* SiO2 on Si(001) under 1.5% biaxial tension, Si atom (bonded to 4 O at 1.53 to 1.70 Å; 1.5 Å from the defect's centre; 4.0 Å into the amorphous SiO2 from the interface) at an O dangling bond (backed by one Si) (charge -1; 5.5 Å into the amorphous SiO2 from the interface) in a stack: HSE06 ΔSCF (remark: atoms' shifts narrowly missed their lab check; one small model of the interface; the frozen core made Si's shifts 12% too large in test molecules; includes this model's interface dipole) core-level Si 2p binding-energy shift (relative to the mean line inside the Si without the defect) 1.07 eV